Computed values

Formula; Symmetry; Case; Theory; Remark; Result
S diffusion along the coincidence interface of Ru(0001) with Ti-terminated TiN(111); -; matched at 16:13 surface cells, rotated by 13.9°, TiN strained by 0.3% and 0.3%; r²SCAN; "this method missed its lab check; an idealized interface"; "activation energy including any defect formation (along [2-1-10]) 3.02 eV; activation energy including any defect formation (along [01-10]) 3.02 eV; activation energy in the easiest direction minus the bulk's 0.03 eV; activation energy in the easiest direction minus the bulk's, plus the segregation energy -1.85 eV"
Cl at the Σ27 (115)[1-10] symmetric tilt grain boundary of fcc Cu; -; solute concentration per unit boundary area: 1.0 nm⁻²; RPBE; "the same calculation in r2SCAN missed its lab check; may depend on the cell's size"; segregation energy from its most stable site in bulk Cu (negative if bound) (most stable site) -0.44 eV
trigonal Ni2Al3; P-3m1; Fe dissolved, element-rich limits at μi = μi(pure element) or where a vacancy formation energy reaches zero, other compounds neglected; optB86b-vdW on r²SCAN geometries; "the same calculation in r2SCAN missed its lab check; this route is in doubt"; "equilibrium activation energy of diffusion by Ni vacancies, from its most stable site (Ni-rich) 4.85 eV; equilibrium activation energy of diffusion by Ni vacancies, from its most stable site (Al-rich) 3.02 eV"
fully NH-covered TiN(111), with NH on the N sites that continue the bulk lattice; -; "Ti atom (in C9H21O3Ti; bonded to 3 O, and to N of the surface) of the adsorbed product of the step N-H* + Ti(OiPr)4 → N-Ti(OiPr)3* + iPrOH, adsorbed at an areal density of 1.08/nm²"; PBEsol ΔSCF on r²SCAN+rVV10 geometries; "its lab check passed, but had no case like this; an idealized termination; its calibration, in a metal, may not carry over; the product may have lower forms; less sure for a transition metal in a compound"; core-level Ti 2p3/2 binding energy (from the Fermi level, calibrated to one measured line) 455.94 eV